First-principles data

## Pt₄Ta₃ [I4/mmm]
DFT (r2SCAN) results
5d orbital population per Ta atom (occupied states): 3.9
occupied Ta 5d band centre relative to E_F: -3.20 eV
5d orbital population per Pt atom (occupied states): 8.9
occupied Pt 5d band centre relative to E_F: -3.98 eV

## Ni₃Ta₄S₁₆ [C2/m]
r²SCAN+rVV10 results
3d orbital population per Ni atom (occupied states): 8.5
occupied Ni 3d band centre relative to E_F: -3.01 eV
5d orbital population per Ta atom (occupied states): 3.7
3p orbital population per S atom (occupied states): 4.4
occupied S 3p band centre relative to E_F: -3.62 eV

## CsH₄F₅ [I4₁/a]
DFT (r2SCAN) results
5p orbital population per Cs atom (occupied states): 6.0
cesium 5p band centre (filled states only, valence band top at zero): -2.98 eV
1s orbital population per H atom (occupied states): 0.3
hydrogen 1s band centre (filled states only, valence band top at zero): -4.42 eV
2p orbital population per F atom (occupied states): 5.6
fluorine 2p band centre (filled states only, valence band top at zero): -1.07 eV

## Rh₃LaP [I4mm]
DFT (r2SCAN) results
3p orbital population per P atom (occupied states): 3.3
occupied P 3p band centre relative to E_F: -4.96 eV

## Ga₂AgCu₂ [Cmmm]
DFT (r2SCAN) results
4p orbital population per Ga atom (occupied states): 2.4
occupied Ga 4p band centre relative to E_F: -3.95 eV

## C₁₆H₂₈O₂S₂Si₄ [P-1]
r²SCAN+rVV10 results
2p orbital population per O atom (occupied states): 5.1
oxygen 2p band centre (filled states only, valence band top at zero): -3.77 eV
3p orbital population per S atom (occupied states): 3.7
sulfur 3p band centre (filled states only, valence band top at zero): -2.73 eV

## PdNi₅Sc₆ [Cmmm]
DFT (r2SCAN) results
3d orbital population per Sc atom (occupied states): 1.9
occupied Sc 3d band centre relative to E_F: -2.23 eV
3d orbital population per Ni atom (occupied states): 8.9
occupied Ni 3d band centre relative to E_F: -2.07 eV
4d orbital population per Pd atom (occupied states): 9.3
occupied Pd 4d band centre relative to E_F: -3.98 eV

## Cu₂Pd₄La₃ [C2/m]
DFT (r2SCAN) results
5d orbital population per La atom (occupied states): 2.0
occupied La 5d band centre relative to E_F: -2.55 eV
4f orbital population per La atom (occupied states): 0.2
occupied La 4f band centre relative to E_F: -2.27 eV
4d orbital population per Pd atom (occupied states): 9.3
occupied Pd 4d band centre relative to E_F: -3.09 eV

## La3Fe3Ga [Cmcm]
DFT (r2SCAN) results
5d orbital population per La atom (occupied states): 2.4
occupied La 5d band centre relative to E_F: -1.72 eV
4f orbital population per La atom (occupied states): 0.2
occupied La 4f band centre relative to E_F: -1.20 eV
3d orbital population per Fe atom (occupied states): 6.7
occupied Fe 3d band centre relative to E_F: -2.47 eV

## RhGaSn3 [C2/m]
DFT (r2SCAN) results
4d orbital population per Rh atom (occupied states): 8.5
occupied Rh 4d band centre relative to E_F: -2.87 eV
4s orbital population per Ga atom (occupied states): 1.2
occupied Ga 4s band centre relative to E_F: -6.08 eV
4p orbital population per Ga atom (occupied states): 1.9
occupied Ga 4p band centre relative to E_F: -4.01 eV

## ZnAu₂NiSc₄ [R-3m]
DFT (r2SCAN) results
3d orbital population per Sc atom (occupied states): 2.0
occupied Sc 3d band centre relative to E_F: -2.16 eV
3d orbital population per Ni atom (occupied states): 8.9
occupied Ni 3d band centre relative to E_F: -1.88 eV
5d orbital population per Au atom (occupied states): 9.5
occupied Au 5d band centre relative to E_F: -5.40 eV

## sodium tetratungstate [P-1]
DFT (r2SCAN) results
5d orbital population per W atom (occupied states): 3.1
tungsten 5d band centre (filled states only, valence band top at zero): -4.24 eV
2p orbital population per O atom (occupied states): 4.8
oxygen 2p band centre (filled states only, valence band top at zero): -2.57 eV